Q: What does r²SCAN with semicore states give for an O atom (bonded to 4 In at 2.16 to 2.41 Å) in underdense amorphous InGaZnO<sub>4</sub> of density 5.53 g/cm³ (pristine, quenched model 2) (remark: such values missed their lab check; a learned potential made the glass)?
A: The ¹⁷O quadrupolar coupling constant C_Q is -1.76 MHz.